Formula, Symmetry, Case, Method, Result
Ta3In, P4/mmm, -, r2SCAN, density of states within about 0.4 eV of the Fermi energy 0.538 states/eV per atom
HfRuSi, #62, "(100) facet, 6.4 Å thick film", BLYP, density of states within about 0.2 eV of the Fermi energy 0.978 states/eV per atom
Rb12In11GeAs12, #8, -, r2SCAN, a-axis length 18.02 Å; b 13.37 Å; cell parameter along the c axis 11.31 Å
Y5CS5, #12, "(100) facet, 17.2 Å thick film", PBEsol, density of states within about 0.2 eV of the Fermi energy 0.231 states/eV per atom